DFT results

| compound | symmetry | case | functional | surface energy [J/m²] |
|---|---|---|---|---|
| WZrC2 | P-6m2, #187 | (11-20) surface, 6.2-Å-thick slab | MACE-MPA-0 (machine-learned potential) | 2.85 |